First-principles data

compound, symmetry, case, theory, "least vertical distance from the electrons' band to the next, near its edge, in HSE06, up to 5 eV [eV]"
Mg3Al2SnTe8, P-4, carriers: electrons, HSE06, 1.14